DFT results

| Compound | Method | Remark | Result |
|---|---|---|---|
| lone Pt atom adsorbed on Ti(0001) with both in-plane lattice constants expanded by 1.5% | RPBE | not checked against measurements | hopping diffusion barrier in the easiest direction 0.238 eV |
| single iron atom on the (100) face of copper | RPBE | the same calculation in r2SCAN+rVV10 missed its lab check on barriers | hopping diffusion barrier in the easiest direction 0.524 eV; barrier for exchange with a surface atom 0.612 eV |
| isolated Pd_ad on H:Si(100)-(2×1) (one Si–H bond per dimer atom) | HSE06//r2SCAN+rVV10 | the same calculation in r2SCAN+rVV10 missed its lab check on barriers; the adatom is metastable, as it's lower once it enters or rearranges the surface | hopping diffusion barrier in the easiest direction 0.492 eV; hopping diffusion barrier in the second easiest direction 0.525 eV |
| single Sb atom adsorbed on the pristine β-Si3N4(0001) surface | DFT-PBEsol | the same calculation in r2SCAN+rVV10 missed its lab check on barriers; the surface is metastable, as it has a lower form | hopping diffusion barrier in the easiest direction 1.582 eV |
| single carbon atom on the (100) face of gold | DFT-PBEsol | the same calculation in r2SCAN+rVV10 missed its lab check on barriers | hopping diffusion barrier in the easiest direction 0.698 eV |
| single F adatom on monolayer MoSe2 | DFT-PBEsol | the same calculation in r2SCAN+rVV10 missed its lab check on barriers | hopping diffusion barrier in the easiest direction 0.195 eV |
| single carbon atom on the (100) face of niobium | RPBE | the same calculation in r2SCAN+rVV10 missed its lab check on barriers | hopping diffusion barrier in the easiest direction 1.827 eV |
| a single Ti adatom on Ir(110) | DFT-PBEsol | the same calculation in r2SCAN+rVV10 missed its lab check on barriers | hopping diffusion barrier in the easiest direction 0.403 eV; hopping diffusion barrier in the second easiest direction 1.434 eV; barrier for exchange with a surface atom 0.898 eV |
| single phosphorus atom on the (111) face of silver | RPBE | the same calculation in r2SCAN+rVV10 missed its lab check on barriers | hopping diffusion barrier in the easiest direction 0.110 eV |
| lone W atom adsorbed on Mo(110) with both in-plane lattice constants expanded by 1.5% | RPBE | not checked against measurements | hopping diffusion barrier in the easiest direction 0.686 eV |
| a single S adatom on Rh(110) | r2SCAN+rVV10 | this method missed its lab check on barriers; the slab's magnetism may be an artefact | hopping diffusion barrier in the easiest direction 0.414 eV; hopping diffusion barrier in the second easiest direction 0.655 eV |
| a single C adatom on bare ZrN(100) | r2SCAN+rVV10 | this method missed its lab check on barriers; the program warned about an electronic state | hopping diffusion barrier in the easiest direction 2.060 eV |
| isolated In adatom on the clean, W-terminated WC(0001) surface | rev-vdW-DF2 | the same calculation in r2SCAN+rVV10 missed its lab check on barriers | hopping diffusion barrier in the easiest direction 0.051 eV |
| isolated Si adatom on the bare MgO(100) surface | HSE06//r2SCAN+rVV10 | the same calculation in r2SCAN+rVV10 missed its lab check on barriers; assumes that the spin changes freely along the path | hopping diffusion barrier in the easiest direction 0.911 eV |
| isolated Fe adatom on the bare InP(110) surface | HSE06//r2SCAN+rVV10 | the same calculation in r2SCAN+rVV10 missed its lab check on barriers; the adatom is metastable, as it's lower once it enters or rearranges the surface; it may sink or react before it hops; it lies within the top layers, so is no ordinary adatom; functionals disagree on its spin | hopping diffusion barrier in the easiest direction 0.207 eV; hopping diffusion barrier in the second easiest direction 0.749 eV |
| single magnesium atom on the (111) face of platinum | RPBE | the same calculation in r2SCAN+rVV10 missed its lab check on barriers | hopping diffusion barrier in the easiest direction 0.126 eV |
| Cu/Al(111) (single adatom, 1.5% biaxial compression) | RPBE | not checked against measurements | hopping diffusion barrier in the easiest direction 0.042 eV; barrier for exchange with a surface atom 0.553 eV |
| isolated S adatom on the bare RuAl(110) surface | r2SCAN+rVV10 | this method missed its lab check on barriers; the program warned about an electronic state; the slab's magnetism may be an artefact | hopping diffusion barrier in the easiest direction 0.729 eV |
| isolated H adatom on the bare InAs(110) surface | rev-vdW-DF2 | the same calculation in r2SCAN+rVV10 missed its lab check on barriers | hopping diffusion barrier in the easiest direction 0.925 eV; hopping diffusion barrier in the second easiest direction 1.004 eV |
| a single Ru adatom on Ta(110) with Pb in a quarter of its top layer | RPBE | not checked against measurements; probably depends on the cell's size; the added element's arrangement is assumed | hopping diffusion barrier in the easiest direction 1.469 eV |
| single silicon atom on the (0001) face of magnesium | DFT-PBEsol | the same calculation in r2SCAN+rVV10 missed its lab check on barriers | hopping diffusion barrier in the easiest direction 0.154 eV; barrier for exchange with a surface atom 0.231 eV |
| lone Pt atom adsorbed on W(110) with both in-plane lattice constants expanded by 1.5% | DFT-PBEsol | not checked against measurements | hopping diffusion barrier in the easiest direction 0.620 eV |
| a single Mn adatom on Ru(10-10) | r2SCAN+rVV10 | this method missed its lab check on barriers; the slab's magnetism may be an artefact | hopping diffusion barrier in the easiest direction 0.142 eV; hopping diffusion barrier in the second easiest direction 0.966 eV |